According to PET-OMat-S (machine-learned potential), tetragonal RuNiCu3 (space group #107) (-0.8% (110) biaxial strain) has an energy relative to the unstrained cell of 0.872 meV/atom and a mean in-plane stress, positive in tension of -1.478 GPa.

At the EAM (force field) level, monoclinic W3Ag (space group #10) (+3% (010) biaxial strain) shows an energy relative to the unstrained cell of 39.33 meV/atom and a mean in-plane stress, positive in tension of 12.09 GPa.

According to PET-MAD-S 1.6 (machine-learned potential), trigonal NbMoN2 (space group #164) ((0001) plane strained biaxially by +2%, remaining dimensions unchanged) has an energy relative to the unstrained cell of 16.52 meV/atom and a mean in-plane stress, positive in tension of 12.35 GPa.

According to optB88-vdW, rhombohedral Li4TaBiV2O12 (space group #146) (+1.6% (0001) biaxial strain) (remark: doubtful: it includes the strain energy of another functional's geometry) has an energy relative to the unstrained cell of -0.911 meV/atom.

According to LDA, tetragonal Pb2ZrTiO6 (space group #99) ((001) plane strained biaxially by -4.5%, remaining dimensions unchanged) has an energy relative to the unstrained cell of 68.08 meV/atom and a mean in-plane stress, positive in tension of -19.90 GPa.

At the bond-order (force field) level, orthorhombic ordered Cd0.25Zn0.75Te (space group #38) (ε = +2.4% along [001], all other strain components zero) shows an energy relative to the unstrained cell of 3.329 meV/atom and a uniaxial stress, positive in tension of 1.515 GPa.

At the optB88-vdW level, orthorhombic Pb3S2Se (space group #71) (uniaxially strained by +1.5% along [100]) shows an energy relative to the unstrained cell of 1.199 meV/atom and a uniaxial stress, positive in tension of 0.891 GPa.

At the MACE-MPA-0 (machine-learned potential) level, a nanosheet of SbVSe4 (+1.6% in-plane uniaxial strain perpendicular to the shortest lattice vector) shows an energy relative to the unstrained cell of 1.379 meV/atom and a uniaxial stress, positive in tension of 0.673 N/m.